At the r2SCAN+rVV10 level, a surface Hf atom (bonded to 6 O; 0.8 Å below the adsorbate-free surface's top heavy atom) beside intact adsorbed AlMe2(OiPr) on clean (001)-oriented monoclinic HfO2 surface (adsorbate coverage of 0.95 per nm²) (remark: the surface is metastable, as it has a lower form; at best metastable, as a reacted form is lower; a bond of the surface opens) shows a minimum Hf–O bond length of 2.04 angstrom and a Hf-O bond length (max) of 2.21 angstrom.